First-principles data

When ScInO3 [R32] is calculated with DFT (PBE), the formation energy is -2.52 eV per atom.
When NbO10P2Ta [P4mm] is calculated with PW91, the formation energy is -2.57 eV per atom.
We ran DFT (PBE) on Cd2SeTe3Zn2 [R3m] and found that its formation energy is -0.49 eV per atom.
When Al2In3P5 [R3m] is calculated with DFT (PBE) (remark: doubtful: it includes the strain energy of another functional's geometry), the formation energy is -0.35 eV per atom.
When a sheet of Cd2ZnCl6 [C2/m] (1 layer) is calculated with PET-OMat-S+D3(BJ) (machine-learned potential), the formation energy is -1.29 eV per atom.
We ran DFT (PBE) on chalcopyrite copper indium diselenide [I-42d] (remark: doubtful: it includes the strain energy of another functional's geometry) and found that its formation energy is -0.43 eV per atom. Experimentally, CuInSe2 (I-42d) has a formation enthalpy of -200 kJ/mol.
We ran DFT (PBE) on ScCo2Si2 [I4/mmm] (remark: doubtful: it includes the strain energy of another functional's geometry) and found that its formation energy is -0.73 eV per atom.
When GaAl4N5 [Imm2] is calculated with PBE+D3(BJ) (remark: doubtful: it includes the strain energy of another functional's geometry), the formation energy is -1.33 eV per atom.
We ran r2SCAN meta-GGA on InScGa2Al2N6 [Cm] (remark: doubtful: it includes the strain energy of another functional's geometry) and found that its formation energy is -1.03 eV per atom.
We ran AM05 on C3NTi8 [C222] (remark: doubtful: it includes the strain energy of another functional's geometry) and found that its formation energy is -0.89 eV per atom.
We ran DFT (PBEsol) on Si4Ti3Zr [Pm] and found that its formation energy is -0.87 eV per atom.
We ran DFT (PBEsol) on tetragonal barium peroxide and found that its formation energy is -1.96 eV per atom. When BaO2 (I4/mmm) is measured, the formation enthalpy is -628 kJ/mol.
When Al2As3Ga2P [R3m] is calculated with DFT (PBEsol) (remark: doubtful: it includes the strain energy of another functional's geometry), the formation energy is -0.37 eV per atom.
We ran DFT (PBEsol) on Ga6AlIn5As3Sb9 [Cm] and found that its formation energy is -0.13 eV per atom.
When AgAl2NiRu [I4mm] is calculated with DFT (PBE) (remark: doubtful: it includes the strain energy of another functional's geometry), the formation energy is -0.40 eV per atom.
When In2SSe [R3m] is calculated with PET-MAD-S 1.6+D3(BJ) (machine-learned potential), the formation energy is -0.71 eV per atom.